Computed values

VI₃ (#193)
functional: r2SCAN+U+rVV10
formation energy per atom: -0.55 eV/atom
experiment: VI3 (phase not stated): formation enthalpy = -0.72636 eV/atom (298 K)